First-principles data

| Compound | Space group | Theory | Result |
|---|---|---|---|
| Ba2Rh2Zn | Immm | PET-MAD-S 1.6 (machine-learned potential) | G_Hill 18.51 GPa; VRH Young's modulus 49.94 GPa; relative total energy (R-3m phase taken as zero) 23.10 meV per atom; Poisson's ratio (Hill) 0.349; vL (polycrystal) 3.266 km/s; transverse acoustic velocity vT in polycrystalline form 1.574 km/s |
| TiW6Al | P4/mmm | MACE-MPA-0 (machine-learned potential) | G_Hill 93.66 GPa; VRH Young's modulus 252.0 GPa; C11 405.2 GPa; C12 199.5 GPa; C13 213.9 GPa; C33 381.4 GPa |